Simulation summary

crystal  space group  method  remark  enthalpy of mixing ΔH_mix from the P4/mmm end members Ti2MoNi and Ti2MoCo [meV atom⁻¹]
tetragonal Ti4Mo2CoNi  I4/mmm  LAK  doubtful: it includes the strain energy of another functional's geometry  48.96